DFT results

According to PET-OMAD-S (machine-learned potential), In3Ga4P6As (R3m) (+3% biaxial strain in the (0001) plane) has a total energy per atom referenced to zero strain of 17.35 meV/atom and a mean in-plane stress (negative in compression) of 3.937 GPa.

According to PET-OMat-S (machine-learned potential), monoclinic CaNbVO6 (Cm) (strained +3% in shear between [010] and [100]) has a total energy per atom referenced to zero strain of 1.754 meV/atom and a shear stress of 1.379 GPa.

According to SevenNet-l3i5+D3(BJ) (machine-learned potential), β-indium monoselenide (P63/mmc) ((0001) in-plane biaxial strain of -2%) has a total energy per atom referenced to zero strain of 6.407 meV/atom and a mean in-plane stress (negative in compression) of -1.777 GPa.

According to MACE-MPA-0 (machine-learned potential), Ga3Al2PSb4 (R3m) (-2.4% uniaxial strain along [11-20]) has a total energy per atom referenced to zero strain of 3.630 meV/atom and an applied uniaxial stress (σ > 0 for tension) of -1.714 GPa.

At the PET-OMat-S+D3(BJ) (machine-learned potential) level, gray antimony (Sb) (strained +3% in shear between [11-20] and [0001]) shows a total energy per atom referenced to zero strain of 2.698 meV/atom and a shear stress of 0.936 GPa.

At the PBEsol level, Y2Ru2O7 (Fd-3m) (-1% biaxial strain in the (001) plane) (remark: doubtful) shows a total energy per atom referenced to zero strain of 2.656 meV/atom and a mean in-plane stress (negative in compression) of -3.437 GPa.

According to PET-MAD-S 1.6 (machine-learned potential), trigonal Hf3Ta2WN6 (P3m1) (uniaxial strain ∥ [11-20]: +3%) has a total energy per atom referenced to zero strain of 11.99 meV/atom and an applied uniaxial stress (σ > 0 for tension) of 11.52 GPa.

According to PET-OMat-S (machine-learned potential), rhombohedral Rb2CaSe2O8 (R-3m) ((0001) in-plane biaxial strain of -0.75%) has a total energy per atom referenced to zero strain of 0.455 meV/atom and a mean in-plane stress (negative in compression) of -0.596 GPa.

According to PET-OMAD-S (machine-learned potential), triclinic CaMgMo2N6 (P1) ((010) in-plane biaxial strain of -1%) has a total energy per atom referenced to zero strain of 1.112 meV/atom and a mean in-plane stress (negative in compression) of -1.315 GPa.

According to PET-OMAD-S (machine-learned potential), rutile-type ruthenium(IV) oxide ((110) in-plane biaxial strain of +0.5%) has a total energy per atom referenced to zero strain of 1.043 meV/atom and a mean in-plane stress (negative in compression) of 3.274 GPa.

According to r2SCAN, tetragonal Sr3Ga2Cu2O5Se2 (I4/mmm) (under uniaxial strain of +1% in the [100] direction, other dimensions fixed) has a total energy per atom referenced to zero strain of 0.710 meV/atom and an applied uniaxial stress (σ > 0 for tension) of 1.728 GPa.

At the r2SCAN level, tetragonal ordered Ge0.875Si0.125 (P-4m2) (under uniaxial strain of +2% in the [100] direction, other dimensions fixed) shows a total energy per atom referenced to zero strain of 3.912 meV/atom and an applied uniaxial stress (σ > 0 for tension) of 3.174 GPa.